According to r²SCAN, from the Fermi surface, rhombohedral Hf4N3 [R3m] has a mean free-carrier plasma frequency ω_pl of 2.22 eV.

At the Boltzmann equation in r²SCAN+rVV10, with Mg's mass set to 95.2 level, monoclinic Mg3TeSe2 [Cc] (temperature: 300, mass of: Mg, mass: 95.2) shows an orientation-averaged phonon thermal conductivity at 300 K from the Boltzmann transport equation using r²SCAN and a modified mass for one element of 6.76 W m-1 K-1, a maximum directional κ_L at 300 K from the r2SCAN phonon Boltzmann transport equation with one element's mass modified of 7.20 W m-1 K-1, a r2SCAN BTE phonon thermal conductivity κ_ph in the direction of poorest heat conduction at 300 K, with one element assigned a different mass of 6.24 W m-1 K-1, a ratio of κ_ph along the most conductive direction to that along the least conductive at 300 K with one element assigned a different mass (Boltzmann transport, r²SCAN meta-GGA) of 1.15, an isotopically pure average lattice thermal conductivity at 300 K (r2SCAN, BTE, one element's mass changed) of 6.99 W m-1 K-1 and an average phonon linewidth-to-frequency ratio at 300 K from the r2SCAN Boltzmann transport equation with the mass of one element modified of 1.10 %.

At the AMSET without the carriers' screening of phonons (r²SCAN's bands fitted to HSE06's, with spin-orbit coupling) level, monoclinic Sn2P2Se6 (tin hexaselenohypodiphosphate) [P2_1/c] (temperature: 600, bands: hse06, carriers: electrons, doping: 19) shows a S (AMSET, n_e = 10¹⁹ cm⁻³, T = 600 K) of -396 μV K⁻¹, a maximum n-type power factor at 600 K (AMSET) of 7.8 μW/(cm K²), a (S²σ)_max along the best-performing axis (n-type, T = 600 K, AMSET) of 15.9 μW/(cm K²), a ratio of the maximum n-type power factor along the best axis to the worst-axis power factor at the same carrier concentration (AMSET, 600 K) of 5.2 and a maximum n-type thermoelectric figure of merit at 600 K for an assumed κ_L of 0.37.

At the r²SCAN+rVV10 level, the (210) surface of BaBi3 [Pm-3m] shows a surface energy of 0.56 J m⁻².

At the r²SCAN+rVV10 level, the (11-2) face of monoclinic GdPdSi3 [P2/m] shows a WF of 4.20 eV.

At the r²SCAN level, tetragonal Li4CuGa3 [P-4m2] shows a r2SCAN resistivity of a square wire of width 8 nm at 300 K, including any spin-orbit correction of 22.5 micro-ohm cm, a τ_Drude (300 K, r2SCAN, SOC-corrected where applicable) of 13.4 fs, a r2SCAN Ziman electron-phonon resistivity at 77 K, SOC-corrected where applicable of 1.23 micro-ohm cm, a plasma frequency ω_p (r²SCAN, with any spin-orbit correction) of 6.39 eV, a r2SCAN phonon-limited temperature coefficient of resistivity α at 300 K with any correction for spin-orbit coupling of 0.382 % per K and a ratio of worst-direction to best-direction resistivity in r2SCAN, after any SOC correction of 1.05.

At the r²SCANh level, PrLuO3 perovskite (remark: 4f moments left out) shows a net spin moment of 0.00 μB per atom.

At the r²SCAN+rVV10 level, Sc3CrC4 [Immm] shows a compression modulus of 177 GPa.

According to Boltzmann equation in r²SCAN, tetragonal Rb3Mn2Br7 [I4/mmm] has a mean fractional phonon linewidth at T = 300 K from r²SCAN Boltzmann transport calculations of 27.64 %.

According to r²SCAN+rVV10, cubic Ti8C3N4 [P4_332] has a formation energy from the elements of -1.61 eV/atom.

According to Boltzmann equation in the hybrid HSE06, SrLaMgRuO6 [Pc] (remark: without scattering by spins) has a κ_L,max/κ_L,min (HSE06, 300 K) of 1.16, a phonon thermal conductivity κ_ph at 300 K in the direction of poorest heat conduction, calculated with HSE06 of 3.15 W m-1 K-1 and an average κ_L at 300 K (HSE06, BTE) of 3.47 W m-1 K-1.

According to r²SCAN, monoclinic CuInW2O8 [C2/c] has a computed band-gap energy of 0.82 eV.